Simulation summary

Compound; Space group; Functional; Result
Cu2MgS3SeSi; No. 8; HSEsol; magnetic moment 0.0 μB/atom
S3Sr; No. 41; r²SCAN; E_f -1.2 eV atom⁻¹